Calculated properties

Within PBE0, β-Pt3Nb is found to have a formation energy of -0.82 eV atom⁻¹.

Cs3B12H12Br (R-3m) (T/K = 300) was studied in r2SCAN, where its lattice thermal conductivity along the a axis within a single 100 nm grain equals 0.47 W/m-K, its lattice contribution to the thermal conductivity along b within one grain of size 100 nm equals 0.47 W/m-K and its κ_L ∥ c (within one 100 nm grain) equals 0.51 W/m-K.

Within HSE06, Rb3Ce3YS8 (R-3m) is found to have a calculated bandgap of 1.24 eV.

Ir-193 Moessbauer spectrometry of CuIr2 (P-3m1) was studied in r2SCAN, where its Ir quadrupole splitting equals 0.40 mm/s, its V_zz(Ir) equals 2.58 ×10²¹ V/m² and its EFG asymmetry parameter η at the Ir site equals 0.00.

Silver at an interstitial site (Ag_i) in SnO2 glass (mean value across sites, Fermi level pinned to the valence band edge, Ag reservoir: fcc metal) was studied in r2SCAN (remark: the same calculation in HSE06 failed its lab check; a learned potential made the glass), where its E_form for charge state +3 equals -1.33 eV.

Within r²SCAN with HSE06 band edges, substitutional niobium on the hafnium site (Nb_Hf) in ordered Hf0.75Zr0.25O2 (P-1) (most favourable growth environment for this defect, position 2i, (x, y, z) = (0.22, 0.21, 0.98)) (remark: further charges may be stable) is found to have a formation energy (charge +1, Fermi level at VBM) of -3.42 eV, a formation energy (charge 0, Fermi level at VBM) of 0.46 eV and a formation energy (charge -1, Fermi level at VBM) of 4.86 eV.

Ir2Co (P-3m1) was studied in r2SCAN, where its V_zz(Ir) equals 2.61 ×10²¹ V/m² and its EFG asymmetry parameter η at the Ir site equals 0.00.

Within r²SCAN+rVV10, the zinc-blende ZnTe(110)/orthorhombic Si2N2O(100) interface is found to have a work of separation of 1.04 J/m^2 and a dipole potential step across the interface of -0.69 eV.

Within HSEsol, spinel ZnFe2O4 (Fd-3m) is found to have a calculated bandgap of 2.69 eV. Measurements on ZnFe2O4 (Fd-3m) find a band gap of 1.88 eV.

Within r2SCAN, Au-197 Moessbauer spectrometry of BiAuMg2 (P4/mmm) is found to have an Au quadrupole splitting of 1.20 mm/s, a V_zz(Au) of 11.3 ×10²¹ V/m² and an EFG asymmetry parameter η at the Au site of 0.00.

Al2Cu4MnMg (P4/mmm) was studied in r²SCAN+SOC, where its orbital contribution to the Mn magnetic moment with spins oriented along the c axis equals 0.008 μB and its m_orb(Mn) for M ∥ a equals 0.008 μB.

Within r2SCAN, Ti4NiIr (P4/mmm) is found to have a V_zz(Ir) of -8.03 ×10²¹ V/m² and an EFG asymmetry parameter η at the Ir site of 0.00.

Within r2SCAN, Os-189 Moessbauer spectrometry of OsK2O2Cl4 (I4/mmm) is found to have an Os Mössbauer quadrupole coupling constant e²qQ of -50.53 mm/s, a V_zz(Os) of -70.9 ×10²¹ V/m² and an EFG asymmetry parameter η at the Os site of 0.00.

Holes in the valence band of In2CuAgSe4 (I-4) was studied in HSE06+SOC, where its peak thermoelectric power factor per relaxation time at room temperature equals 9.5 ×10¹⁰ W/(m K² s), its peak thermoelectric power factor per relaxation time at 600 K equals 32 ×10¹⁰ W/(m K² s) and its peak thermoelectric power factor per relaxation time at 900 K equals 56 ×10¹⁰ W/(m K² s).

Gold at an interstitial site (Au_i) in anatase (TiO2) (Δμ at the growth limit of lowest defect ΔH_f) was studied in r²SCAN with HSE06 band edges (remark: further charges may be stable), where its formation energy (charge +2, Fermi level at VBM) equals -1.05 eV and its formation energy (charge +1, Fermi level at VBM) equals 1.27 eV.

NH4NaPO3F·H2O (Pc) was studied in r²SCAN+rVV10, where its square root of the per-axis mean-square displacement (MSD) of Na at 0 K equals 0.068 angstrom, its square root of the per-axis mean-square displacement (MSD) of P at 0 K equals 0.048 angstrom, its square root of the per-axis mean-square displacement (MSD) of O at 0 K equals 0.071 angstrom, its square root of the per-axis mean-square displacement (MSD) of N at 0 K equals 0.075 angstrom, its square root of the per-axis mean-square displacement (MSD) of H at 0 K equals 0.141 angstrom and its square root of the per-axis mean-square displacement (MSD) of F at 0 K equals 0.073 angstrom.

Bi5Pt2 (C2/c) was studied in r²SCAN+rVV10, where its V_zz(Pt) equals -1.82 ×10²¹ V/m² and its EFG asymmetry parameter η at the Pt site equals 0.32.

Pt2LaB (P6_222) was studied in r2SCAN, where its square root of the per-axis mean-square displacement (MSD) of La at 0 K equals 0.035 angstrom, its square root of the per-axis mean-square displacement (MSD) of Pt at 0 K equals 0.034 angstrom and its square root of the per-axis mean-square displacement (MSD) of B at 0 K equals 0.060 angstrom.

Within r2SCAN, AlAuSc2 (Amm2) is found to have a V_zz(Au) of 31.9 ×10²¹ V/m², an EFG asymmetry parameter η at the Au site of 0.20, a magnitude of C_Q(Au) of 422 MHz and a frequency of the uppermost Au NQR line of 212 MHz.

Indium on the aluminum site (In_Al) in AlIn2N3 (Cmc2_1) (chemical potential limit: equilibrium with host decomposition phases) was studied in r²SCAN with HSE06 band edges, where its formation energy (charge 0, Fermi level at VBM) equals 0.41 eV.

Within r2SCAN, SnPt7 (Fm-3m) is found to have a lowest-energy plasmon of 23.74 eV.

Within r²SCAN shifted to the HSE06 gap+SOC, UK2OSe3 (Immm) is found to have a lowest photon energy with direct absorption coefficient α_dir ≥ 10 μm⁻¹ of 1.82 eV.

Within r2SCAN, BaSrAg (C2/m) is found to have a magnetic moment per atom of 0.00 μ_B/atom.

A vacant selenium site (Va_Se) in Tb3ONSe2 (C2/m) (most favourable growth environment for this defect, position 4i, (x, y, z) = (0.37, 0, 0.53)) was studied in r²SCAN with HSE06 band edges (remark: further charges may be stable), where its defect formation enthalpy with the Fermi energy at midgap equals 0.91 eV.